r2SCAN gives interstitial O near the interface of SiO2 on the polar faces of 4H-SiC (2.2 Å into the 4H-SiC from interface 2, the C face, (000-1), of 4H-SiC against SiO2, bonded to 3 Si at charge +2, bonded to 1 C + 2 Si at charge -2) (remark: one site in one model; involves a charge that breaks a bond of the interface's own; the same calculation in HSE06 missed its lab check) a defect level (0/-2) above E_V of 4H-SiC of 2.46 eV.